First-principles data

PtInAl [F-43m], (110) surface, 11.0 Å film by PET-MAD-S 1.6 (machine-learned potential) => surface energy per unit area 1.10 J/m^2